First-principles data

1. wurtzite gallium(III) nitride [#186], fluorine-vacancy pair (F<sub>N</sub>–Vac<sub>Ga</sub>), charge +1, spin 1, about Cs symmetry, nucleus: Ga with 4 N at 1.93 to 1.94 Å, 1.93 Å from the atom with the most spin, mean of 2 alike: PBEsol on HSE06 geometries (remark: the ground state is unsure; the isotropic part lacks core polarization) isotropic ⁶⁹Ga hyperfine coupling a -39.4 MHz, axial ⁶⁹Ga hyperfine coupling b (A∥ = a + 2b) 1.96 MHz